Ti2CO [R-3m]
functional: PBEsol
density of states within about 0.4 eV of the Fermi energy: 0.390 states/eV per atom

LiTi3S6 [P-3m1]
functional: LDA
density of states within about 0.4 eV of the Fermi energy: 0.358 states/eV per atom

Ca3La3Pb2 [R-3m], neutral calcium on the lanthanum site (CaLa), simulation box of 32 atoms
functional: r²SCAN
density of states within about 0.4 eV of the Fermi energy: 0.740 states/eV per atom

RuNiAl2 [P4/mmm], iron atom occupying a nickel lattice site (FeNi), 25% Fe-doped
functional: PBE
density of states within about 0.4 eV of the Fermi energy: 0.489 states/eV per atom

HfTi3N4 [Pm-3m], neutral O interstitial, 32-atom cell
functional: PBE
density of states within about 0.4 eV of the Fermi energy: 0.415 states/eV per atom

ZrHfSi2 [P21/m], indium atom occupying a silicon lattice site (InSi) (next to 3 Hf, 2 Si and 4 Zr), 1/16 substitution
functional: LDA
density of states within about 0.4 eV of the Fermi energy: 0.314 states/eV per atom

MnP-type platinum silicide, neutral silicon self-interstitial (Si(i)), simulation box of 32 atoms
functional: PBE
density of states within about 0.4 eV of the Fermi energy: 0.313 states/eV per atom

Ga4N3P [P3m1], cadmium atom occupying a gallium lattice site (CdGa) (site 2 of 4), 1/16 substitution
functional: PBEsol
density of states within about 0.4 eV of the Fermi energy: 0.056 states/eV per atom

LaZn3PbSi [P63/mmc]
functional: PBEsol
remark: doubtful
density of states within about 0.4 eV of the Fermi energy: 0.449 states/eV per atom

ζ′-Ag2Ga, cadmium atom occupying a gallium lattice site (CdGa) (site 1 of 2), 1/9 substitution
functional: r²SCAN
density of states within about 0.4 eV of the Fermi energy: 0.248 states/eV per atom

Ga2B2N2SbAs [Pm]
functional: LDA
density of states within about 0.4 eV of the Fermi energy: 0.065 states/eV per atom

NbMo2TiN4 [P2/m]
functional: r²SCAN
density of states within about 0.4 eV of the Fermi energy: 0.319 states/eV per atom

Zn2La [Fd-3m]
functional: WC
density of states within about 0.4 eV of the Fermi energy: 0.536 states/eV per atom

alpha-Ta2C [P-3m1], W substituting for Ta, 1 in 18
functional: PBE
density of states within about 0.4 eV of the Fermi energy: 0.283 states/eV per atom

Al2Ir [P4/mmm], neutral iridium on the aluminum site (IrAl), simulation box of 24 atoms
functional: PBE
density of states within about 0.4 eV of the Fermi energy: 0.333 states/eV per atom

Ca3Au [Pnma]
functional: PBEsol
density of states within about 0.4 eV of the Fermi energy: 0.885 states/eV per atom

Hf3Zr3CN5 [P2/m], neutral nitrogen-site vacancy (VN) (site 3 of 3), simulation box of 24 atoms
functional: PBEsol
density of states within about 0.4 eV of the Fermi energy: 0.300 states/eV per atom

ScTaB4 [Pmmm]
functional: PW91
density of states within about 0.4 eV of the Fermi energy: 0.114 states/eV per atom

In2PSb [P3m1], tellurium atom occupying an antimony lattice site (TeSb), biaxial ε∥ = +0.5% on (0001), doping level 1/9
functional: RPBE
density of states within about 0.4 eV of the Fermi energy: 0.100 states/eV per atom

ZrW2N3 [Cmc21]
functional: r²SCAN
density of states within about 0.4 eV of the Fermi energy: 0.266 states/eV per atom

C54 titanium disilicide, hafnium atom occupying a titanium lattice site (HfTi), 25% Hf-doped
functional: rev-vdW-DF2
density of states within about 0.4 eV of the Fermi energy: 0.352 states/eV per atom

Nb3CN2 [Amm2], V substituting for Nb (next to 6 N), 16.7% V
functional: PBEsol
remark: doubtful: the average over energy may be far from the value at the Fermi level itself, and can even change the other way
density of states within about 0.4 eV of the Fermi energy: 0.444 states/eV per atom

LaIrGe3 [I4mm], antimony atom occupying a germanium lattice site (SbGe) (5-fold site), 1/15 substitution
functional: LDA
density of states within about 0.4 eV of the Fermi energy: 0.338 states/eV per atom

L10 NiFe [P4/mmm], neutral C interstitial, under -4.5% of biaxial strain in the (001) plane, 32-atom cell
functional: PBEsol
density of states within about 0.4 eV of the Fermi energy: 0.921 states/eV per atom
spin polarization near the Fermi level: -11.94 %
net spin magnetization integrated over the cell: 43.28 μ_B

AlB2-type zirconium diboride, carbon atom occupying a boron lattice site (CB), 1/16 substitution
functional: PBE
density of states within about 0.4 eV of the Fermi energy: 0.144 states/eV per atom

Mg6HgSn [P4/mmm], neutral mercury on the tin site (HgSn), simulation box of 32 atoms
functional: PBE
density of states within about 0.4 eV of the Fermi energy: 0.395 states/eV per atom

CsScBrCl2 [P4/mmm]
functional: WC+SOC
density of states within about 0.4 eV of the Fermi energy: 0.512 states/eV per atom

TaWS3Te [P3m1]
functional: r2SCAN+rVV10
density of states within about 0.4 eV of the Fermi energy: 0.402 states/eV per atom

KPb2 [Fd-3m], neutral potassium-site vacancy (VK), simulation box of 24 atoms
functional: PBEsol
density of states within about 0.4 eV of the Fermi energy: 0.417 states/eV per atom

BiRuO3 [R3c], phosphorus atom occupying an oxygen lattice site (PO), 16.7% P-doped
functional: PBEsol
remark: doubtful: this method may have relaxed the cell to another structure than the given one
density of states within about 0.4 eV of the Fermi energy: 0.630 states/eV per atom

tetragonal diiron boride [I4/mcm], neutral iron-site vacancy (VFe), simulation box of 24 atoms
functional: r²SCAN
density of states within about 0.4 eV of the Fermi energy: 0.453 states/eV per atom
spin polarization near the Fermi level: -41.15 %
net spin magnetization integrated over the cell: 34.81 μ_B
highest spin moment of any atom: 2.654 μ_B

MnFe3Ni2 [P4/mmm], copper atom occupying a nickel lattice site (CuNi), 12.5% Cu-doped
functional: PBE
remark: doubtful
density of states within about 0.4 eV of the Fermi energy: 0.942 states/eV per atom
spin polarization near the Fermi level: -10.91 %
net spin magnetization integrated over the cell: 24.87 μ_B
highest spin moment of any atom: 2.633 μ_B